Computed values

crystal & system & method & remark & lower principal epitaxial strain of the electrode on the film (tensile positive) [%] & algebraically larger principal strain of the electrode made commensurate with the film (compression negative) [%] \\
\hline
capacitor at V = 0 (film: wurtzite Zn$_{0.67}$Mg$_{0.33}$O (0001), both electrodes: TaC (111) with C termination) & 8 cation layers thick, ordered alloy with minority cations in zigzag chains, rock-salt TaC strained to match the film, abrupt interfaces, single domain & r2SCAN+rVV10 & not checked against measurements & 2.8 & 2.8 \\